DFT results

amorphous InGaZnO4 (cooled at 3 K/ps), nearest metal to an H on metal at an O vacancy holding one H (charge -1; with two electrons trapped on metals); DFT (r2SCAN) (remark: such values missed their lab check; a learned potential made the glass; some sites may ionize in a larger cell; most sites are probably less stable than at charge +1); zinc-67 quadrupolar coupling magnitude C_Q averaged across 7 sites where the atom is zinc: 24.1 MHz; ⁶⁷Zn C_Q magnitude (min of 7 Zn sites): 14.4 MHz; largest absolute ⁶⁷Zn NQCC (C_Q) of 7 sites with Zn in that position: 37.6 MHz; variability (1 SD) in the magnitude of the ⁶⁷Zn QCC (C_Q) across 7 Zn-occupied sites: 9.2 MHz
non-crystalline In–Ga–Zn oxide with [In]:[Ga]:[Zn] = 1:3:2, nearest metal to an H on metal at interstitial H (charge -1); HSE06 on r²SCAN geometries (remark: such values missed their lab check; a learned potential made the glass; some sites aren't minima in HSE06; some sites include a lasting rearrangement of the glass; most sites probably have a lower form); zinc-67 quadrupolar coupling magnitude C_Q averaged across 10 sites where the atom is zinc: 23.3 MHz; ⁶⁷Zn C_Q magnitude (min of 10 Zn sites): 6.6 MHz; largest absolute ⁶⁷Zn NQCC (C_Q) of 10 sites with Zn in that position: 36.2 MHz; variability (1 SD) in the magnitude of the ⁶⁷Zn QCC (C_Q) across 10 Zn-occupied sites: 8.4 MHz